DFT results

Crystal & Space group & Theory & Result \\
\hline
Fe-Ni compound Fe$_3$Ni & R$\bar{3}$m & DFT (r2SCAN) & shear modulus 87.1 GPa; Young's modulus 226 GPa; Poisson's ratio ν 0.30; mass density 8.16 g/cc; K 189 GPa; Ranganathan–Ostoja-Starzewski anisotropy index 1.1 \\
praseodymium ruthenium germanide (Pr$_2$Ru$_3$Ge$_5$) & Ibam & DFT (r2SCAN) & real part of the dielectric function at 633 nm 8.7; optical dielectric constant (imaginary part, 633 nm) 18 \\
AgMg2GaSe4 & I-42m & r²SCAN+rVV10 & elastic modulus c$_{11}$ 70.8 GPa; elastic modulus c$_{12}$ 49.1 GPa; elastic modulus c$_{13}$ 48.1 GPa; elastic modulus c$_{33}$ 63.7 GPa; elastic modulus c$_{44}$ 23.9 GPa; elastic modulus c$_{66}$ 25.5 GPa \\
cesium neptunium bromide (Cs$_3$Np$_2$Br$_9$) & R$\bar{3}$c & r²SCAN+U & volume per atom 40 Å^3/atom \\